Compound	Case	Functional	Remark	Result
wurtzite GaN alloyed with Mg and Hf at 4.17% and 4.17% of the cation sites, respectively	stress-free, single Ga44Mg2Hf2N48 special quasirandom structure, collective polarization reversal through the hexagonal-BN-like intermediate	r²SCAN	not checked against measurements	barrier height for polarization switching 423.5 meV per formula unit; total energy change on polarization reversal with the dopant configuration frozen 0.9 meV per formula unit; switched charge density along c divided by two (Ps) 130.6 μC cm⁻²
Hf0.5Zr0.5O2:Sc (Pca2₁, 6.25% cation-site substitution, 1.56% of O sites vacant for charge balance)	(001)-oriented film at +3% epitaxial strain, biaxial, one Hf15Zr15Sc2O63 special quasirandom structure, uniform switching through the Pbcm phase, oxygen ions passing through the cation planes	DFT-LDA	not checked against measurements	barrier height for polarization switching 141.0 meV per formula unit; total energy change on polarization reversal with the dopant configuration frozen 2.6 meV per formula unit; switched charge density along c divided by two (Ps) 68.7 μC cm⁻²
Hf0.5Zr0.5O2:Y (Pca2₁, 6.25% cation-site substitution, 1.56% of O sites vacant for charge balance)	(111)-oriented film at 0% epitaxial strain, biaxial, one Hf15Zr15Y2O63 special quasirandom structure, uniform switching through the Pbcm phase, oxygen ions passing through the cation planes	HSE06 on r²SCAN+rVV10 geometries	not checked against measurements	barrier height for polarization switching 176.4 meV per formula unit
wurtzite GaN alloyed with Mg and Si at 25% and 25% of the cation sites, respectively	stress-free, single Ga24Mg12Si12N48 special quasirandom structure, collective polarization reversal through the hexagonal-BN-like intermediate	DFT-LDA	not checked against measurements	barrier height for polarization switching 377.4 meV per formula unit; total energy change on polarization reversal with the dopant configuration frozen 18.0 meV per formula unit; switched charge density along c divided by two (Ps) 135.7 μC cm⁻²
Al-doped polar orthorhombic (Pca2_1) HfO2 with Al on 6.25% of cation sites, compensating vacancies on 1.56% and uncompensated vacancies on 1.56% of the O sites	cell relaxed to zero stress, single Hf30Al2O62 SQS, all units switched together through Pbcm, oxygen penetrating the cation planes	DFT-LDA	not checked against measurements	barrier height for polarization switching 151.9 meV per formula unit; total energy change on polarization reversal with the dopant configuration frozen 34.6 meV per formula unit; switched charge density along c divided by two (Ps) 69.6 μC cm⁻²
Al0.83Sc0.17N (wurtzite), La content 2.08% of cation sites	zero external stress, single Al39Sc8LaN48 SQS cell, lowest-lying free (unconstrained) switching path found, 48-f.u. cell	DFT-LDA	not checked against measurements	barrier height for polarization switching 74.5 meV per formula unit
HfO2:Co (Pca2₁, 3.12% cation-site substitution, 1.56% of O sites vacant for charge balance)	stress-free cell, one SQS of composition Hf31CoO63, uniform +P to -P reversal, polar ↔ spacer layers	r²SCAN	not checked against measurements; another path to the same state is lower	barrier height for polarization switching 76.0 meV per formula unit
wurtzite AlN with Lu on 16.7% of the cation sites	(0001) film at +2% biaxial strain, one quasi-random Al40Lu8N48 cell, lowest unconstrained path found for polarization reversal in 48 formula units	GGA-PBEsol	not checked against measurements	barrier height for polarization switching 64.4 meV per formula unit
Al0.75Sc0.25N (wurtzite), La content 8.33% of cation sites	(0001) epitaxial film, biaxial strain of +3%, alloy modelled by one Al32Sc12La4N48 SQS, spatially uniform P reversal passing through hexagonal BN-like layers	r²SCAN	not checked against measurements	barrier height for polarization switching 184.5 meV per formula unit; total energy change on polarization reversal with the dopant configuration frozen 24.6 meV per formula unit; switched charge density along c divided by two (Ps) 93.6 μC cm⁻²
wurtzite AlN alloyed with Mg and Zr at 4.17% and 4.17% of the cation sites, respectively	zero external stress, single Al44Mg2Zr2N48 SQS cell, lowest-lying free (unconstrained) switching path found, 48-f.u. cell	r²SCAN+rVV10	not checked against measurements	barrier height for polarization switching 85.9 meV per formula unit
ZrO2:Sr (Pca2₁, 3.12% cation-site substitution, 1.56% of O sites vacant for charge balance)	(111)-oriented film at +3% biaxial strain, single Zr31SrO63 special quasirandom structure, lowest unconstrained polarization-switching path found for 32 formula units	r²SCAN	not checked against measurements	barrier height for polarization switching 9.8 meV per formula unit
ZrO2:Ge (Pca2₁, Ge on 6.25% of cation sites)	(001) epitaxial film, biaxial strain of -3%, alloy modelled by one Zr30Ge2O64 SQS, spatially uniform switching where the spacer layers turn polar and the polar layers turn into spacers	r²SCAN+rVV10	not checked against measurements	barrier height for polarization switching 25.6 meV per formula unit; total energy change on polarization reversal with the dopant configuration frozen 0.0 meV per formula unit; switched charge density along c divided by two (Ps) 55.2 μC cm⁻²
ZnO (wurtzite), Mg content 33.3% of cation sites	(0001)-oriented film at +1% biaxial strain, single Zn32Mg16O48 special quasirandom structure, lowest unconstrained polarization-switching path found for 48 formula units	r²SCAN+rVV10	not checked against measurements	barrier height for polarization switching 56.2 meV per formula unit
wurtzite ZnO	(0001) film at +3% biaxial strain, lowest unconstrained path found for polarization reversal in 48 formula units	HSE06 on r²SCAN+rVV10 geometries	not checked against measurements	barrier height for polarization switching 49.0 meV per formula unit
ZrO2:Mg (Pca2₁, 3.12% cation-site substitution, 1.56% of O sites vacant for charge balance)	(001) layer under equibiaxial strain of -2%, one Zr31MgO63 special quasi-random cell, domain-wall-free polarization reversal through the tetragonal phase	r²SCAN+rVV10	not checked against measurements	barrier height for polarization switching 33.8 meV per formula unit; total energy change on polarization reversal with the dopant configuration frozen 10.0 meV per formula unit; switched charge density along c divided by two (Ps) 55.6 μC cm⁻²
GaN (wurtzite), La content 16.7% of cation sites	zero external stress, single Ga40La8N48 SQS cell, lowest-lying free (unconstrained) switching path found, 48-f.u. cell	DFT-LDA	not checked against measurements	barrier height for polarization switching 68.1 meV per formula unit